Computed values

We ran ωB97X-D3(BJ) on gaseous MnOF2 (name: difluorooxomanganese) and found that its Mn–O distance is 1.548 Å, its distance between the central Mn atom and a coordinating F atom is 1.729 Å, its angle subtended at Mn by two F atoms is 124 degrees and its θ(F–Mn–O) is 118 degrees. When gaseous MnO⁻ (quintet, anion of: manganese monoxide) is calculated with ωB97X-D3(BJ), the Mn–O distance is 1.664 Å. When gaseous Mn(OH)(CO)3⁻ (doublet, anion of: tricarbonyl(hydroxo)manganese) is calculated with ωB97X-D3(BJ), the distance between the central Mn atom and a coordinating O atom is 1.863 Å, the shortest centre–ligand Mn–C bond distance is 1.772 Å, the maximum Mn–C distance (central atom to ligand) is 1.799 Å, the min ∠C-Mn-C is 88 degrees, the maximum C-Mn-C angle is 99 degrees and the θ_min(C–Mn–O) is 116 degrees. We ran ωB97X-D3(BJ) on gaseous MnO3Cl (name: chlorotrioxomanganese) and found that its distance between the central Mn atom and a coordinating O atom is 1.536 Å, its Mn–Cl distance is 2.113 Å, its θ(Cl–Mn–O) is 107 degrees and its angle subtended at Mn by two O atoms is 112 degrees. When gaseous Mn(tfac)2 (tfac: trifluoroacetylacetonato) is calculated with PBE0-D3(BJ), the Mn-O bond length (central atom to ligand) is 2.025 Å, the central Mn atomic charge from intrinsic atomic orbitals is 1.42 e and the Bader charge of the central Mn atom is 1.55 e. When gaseous Mn(OH)⁺ (sextet, cation of: hydroxomanganese) is calculated with ωB97X-D3(BJ), the Mn–O distance is 1.737 Å. We ran ωB97X-D3(BJ) on gaseous Mn(O2CH)⁺ (sextet, cation of: (formato)manganese) and found that its distance between the central Mn atom and a coordinating O atom is 2.002 Å and its angle subtended at Mn by two O atoms is 66 degrees.